First-principles data

r2SCAN+D3(BJ) gives neutral V_Bi in YIrBi [P31m] (27 atoms/cell) a density of states within about 0.4 eV of the Fermi level of 0.432 states/eV per atom.

r2SCAN predicts that neutral Rhᵢ in LaRh₂P₂ [P3₂21] (30 atoms/cell) has a density of states within about 0.4 eV of the Fermi level of 0.449 states/eV per atom.